| formula | space group | case | method | remark | result | experimental value |
|---|---|---|---|---|---|---|
| zinc-blende CTi | F-43m | - | DFT (PBEsol) | - | bulk modulus B0 173 GPa | CTi (rock-salt, Fm-3m): bulk modulus 242 GPa |
| GeSeSn2Te2 | P21/m | - | PBE0@PBE | doubtful: the step to a band edge, which was taken from another method's bands, may not hold here | calculated min. direct gap 0.871 eV | - |
| Mn2S7Y2 | Fd-3m | ferromagnetic configuration | DFT (r2SCAN) | - | maximum local spin moment 3.144 Bohr magnetons | - |
| HfO6Sr2Zr | Fm-3m | pressurized to 3 GPa | DFT (r2SCAN) | - | electron band mass 0.50 m0 | - |